Calculated properties

Formula & Space group & Case & Theory & Result \\
\hline
Heusler Co2MnGa & Fm-3m & Ru on the Ga site (RuGa), 1 in every 8 substituted & rVV10 & electronic DOS in a window of about ±0.4 eV centered on the Fermi energy 0.690 states/eV per atom; spin polarisation near the Fermi level 50.39 %; total magnetic moment per cell 37.01 Bohr magnetons; maximum spin magnetic moment on a single atom 2.779 Bohr magnetons \\
Cd6ZnS4Se3 & R3m & Sb on the S site (SbS) (site 3 of 4), 1 in every 12 substituted & r2SCAN meta-GGA & computed largest energy gap near the Fermi level 0.525 eV; computed HOMO-LUMO energy gap ΔEHL 0.000 eV \\
In4SiCS2 & I-42m & - & r2SCAN meta-GGA & volume 23.8 A^3/atom \\
ordered AlP0.6As0.4 (100) surface & C2 & 17.6 Å thick & PET-MAD-S 1.6 (machine-learned potential) & surface energy σ 1.58 J m⁻² \\
CuSbF6 & Fm-3m & Ge substituting for Sb, 1 in 4 & EV93 & electronic DOS in a window of about ±0.4 eV centered on the Fermi energy 0.289 states/eV per atom; spin polarisation near the Fermi level -68.16 %; total magnetic moment per cell 1.005 Bohr magnetons; maximum spin magnetic moment on a single atom 0.304 Bohr magnetons \\
Au2Cu3InSn6 (10-10) surface & P-3m1 & 11.2 Å thick & r2SCAN meta-GGA & average nearest-neighbor distance 2.666 Å; slab thickness between the outermost nuclei 10.08 Å; shortest interatomic distance d_min 2.598 Å \\
Pt4Ni4Ga & I4/mmm & - & DFT (PBEsol) & net magnetic moment μ 0.20 Bohr magnetons per atom \\
LiAgAl2S4 & I-4 & P on the S site (PS), 1 in every 16 substituted & HSEsol & computed largest energy gap near the Fermi level 2.044 eV; computed HOMO-LUMO energy gap ΔEHL 1.279 eV; total magnetic moment per cell 1 Bohr magnetons; maximum spin magnetic moment on a single atom 0.383 Bohr magnetons \\